Simulation summary

[mBJ] tetragonal InYAl2N4 (P-42m), substitutional C impurity at the N site, 25% C: net spin magnetisation per cell = 1 μ_B, highest spin magnetic moment among all atomic sites = 0.403 μ_B
[DFT-r2SCAN] Ta3VO10 (Pm), N substituting for O (site 6 of 10), 5% N: net spin magnetisation per cell = 1 μ_B, highest spin magnetic moment among all atomic sites = 0.565 μ_B